Simulation summary

| compound | space group | system | method | remark | result |
|---|---|---|---|---|---|
| amorphous In-Zn oxide (In:Zn = 1:3) | - | Zn atom (bonded to 4 O; 2.87 Å from the defect) at an O vacancy (charge +2; the missing O was bonded to 1 In and 3 Zn; nearest metals Zn at 2.4 Å, In at 2.4 Å, Zn at 2.5 Å, Zn at 2.7 Å and Zn at 2.9 Å) | r2SCAN | such values missed their lab check; a learned potential made the glass | quadrupole coupling C_Q of ⁶⁷Zn 31.2 MHz; field-gradient asymmetry η 0.17 |
| splitting of adsorbed CO into carbon and oxygen adatoms on the (211) surface of iridium precovered with 9.1 CO per square nanometer | - | slab cell with a surface area of 1.09 nm² | harmonic transition-state theory on RPBE//rev-vdW-DF2 | - | log10 of the forward rate constant in s⁻¹ (200 °C) -17.9; log10 of the forward rate constant in s⁻¹ (300 °C) -12.6; log10 of the forward rate constant in s⁻¹ (400 °C) -8.9; log10 of the backward rate constant in s⁻¹ (300 °C, per site at unit coverages) 5.3; log10 of the reaction probability per collision from the gas (300 °C, if the layer doesn't block it) -21.8 |
| bond cleavage in SiH3Cl* giving SiH2Cl* + H* on Si-terminated C54-TiSi2(111) after preadsorption of 15.4 F atoms nm⁻² | - | slab cell with a surface area of 1.36 nm² | rev-vdW-DF2 | this method missed its lab check on clean surfaces' barriers; the surface itself rearranges; the layer rearranges into a lower form than its reference; the layer has a lower arrangement that the search missed; the barrier may be too high, as the path starts above the reactants' lowest state; counts from the reactant's rearranged layer; the top may be too high, as its layer is in a higher form than the reactant's; may include a further rebuilding of the surface | activation barrier from the adsorbed reactant 2.23 eV |
| RuTi | Pm-3m | Ca migration by the vacancy mechanism, starting from Ca on Ru's site and a vacancy of Ru, whose lowest pair has Ca moved to Ti's site | r2SCAN | not checked against measurements; a structure wasn't relaxed in its final electronic state; an upper bound; activation energies built on it missed their lab check | migration barrier (in all three dimensions) 4.31 eV; top of the highest hop in which the guest moves (above the lowest guest-vacancy pair) 1.18 eV |
| H-terminated Si(111) (initially one H per surface Si) with 0.9 H atoms per nm² replaced by Br | - | recoil ejection of SiBr from the surface, COM kick to SiBr along the outward normal, E_recoil = 18.78 eV, 3 Si-Si bonds to slab, group's Si at depth 2.26 Å from topmost atom, A_cell = 1.15 nm², T = 0 K, one run | r²SCAN molecular dynamics | - | rise of the SiBr (at 9.09 fs) 0.52 Å; rise of the SiBr (at 18.56 fs) 1.04 Å; rise of the SiBr (at 28.31 fs) 1.54 Å; rise of the SiBr (at 38.43 fs) 2.02 Å; rise of the SiBr (at 50.73 fs) 2.57 Å; rise of the SiBr (at 61.79 fs) 3.05 Å |
| sphalerite-type ZnO with Al occupying 12.5% of the cation sublattice and compensating vacancies occupying 6.25% of it | - | 0 GPa, Zn39Al6O48 quasirandom supercell, single configuration | r2SCAN | - | lattice constant a 4.522 Å |
| non-polar orthorhombic (Pbcn) HfO2 with N on 3.12% of the anion sites and compensating vacancies on 1.56% of the O sites | - | clamped to the polar phase's (111) plane at +2% biaxial strain, in its own lowest orientation, Hf32O61N2 cell | r²SCAN+rVV10 | - | effective coordination number of Hf 5.8; mean bond length of Hf 2.093 Å; effective coordination number of O 2.9; mean bond length of O 2.095 Å; effective coordination number of N 3.3; mean bond length of N 2.087 Å |
| pre-reactive complex for the oxidative addition reaction Ru(CO)3 + HBr → RuHBr(CO)3 in the gas phase | - | multiplicity = 1 | PW6B95-D3(BJ)//ωB97X-D3(BJ) | not checked against measurements | enthalpy at 298 K relative to the separated reactants -71.5 kJ/mol |
| Cl elimination from adsorbed SiH2Cl2 to adsorbed SiH2Cl on Si-terminated TaSi2(10-12) already carrying 9.2 Cl/nm² | - | slab cell with a surface area of 1.53 nm² | harmonic transition-state theory on RPBE//rev-vdW-DF2 | the surface itself rearranges; the layer rearranges into a higher form than its reference, and a lower one may exist; an adsorbed state may be short-lived; the layer has a lower arrangement that the search missed; counts from the reactant's rearranged layer; the top may be too high, as its layer is in a higher form than the reactant's; may include a further rebuilding of the surface; the layer is metastable; only an estimate, as no saddle converged | log10 of the backward rate constant in s⁻¹ (300 °C, per site at unit coverages) -0.2 |
| Y at the Σ3 (112)[1-10] symmetric tilt grain boundary in bcc Mo | - | one solute atom per 0.73 nm² | r2SCAN | only its sign was checked against measurements | Rice-Wang change in the work of separation per solute atom (negative if embrittling) (solute at its most stable site on either fracture surface) -2.80 eV; change in the work of separation per area (solute at its most stable site on either fracture surface) -0.61 J/m² |
| second activated complex in the rupture of the Si–N bond of Si(OH)3–NHSi(NH2)3 (a cluster mimicking silicon nitride) by OH⁻ in aqueous medium | - | 3 further explicit waters, etchant at 1 mol/L, associative path; at this point: H transfer | ωB97M-V/SMD//B3LYP-D4 | - | Si-N Wiberg bond order (bond to the leaving group) 0.49; intrinsic atomic orbital charge on the central Si 1.83 e; intrinsic atomic orbital charge on the leaving N -1.07 e |
| aqueous reaction of HF with ZrF3-NH2 (a model cluster for the oxidised surface of zirconium nitride) that breaks the Zr–N bond | - | explicit solvation by 3 further H2O, 1 mol dm⁻³ etchant, mechanism in which the metal first coordinates the new ligand | ωB97M-V/C-PCM//B3LYP-D4 | this method missed its lab check; the metal has fewer neighbors than in many solids, so may react far more easily than its film; the metal may hold too few waters; ωB97M-V's barriers on metals are below measured ones | Gibbs energy barrier at 25 °C (largest rise from the reactants or any minimum reached first) 46.0 kJ/mol; log10 of the Eyring rate per bond in s⁻¹ (25 °C, 1 mol/L of etchant) 4.7 |